First-principles data

PdScSi (P31m), Ta atom occupying a Sc lattice site (TaSc), site fraction 1/9 / DFT (LDA) / density of states within about 0.4 eV of the Fermi level: 0.534 states/eV per atom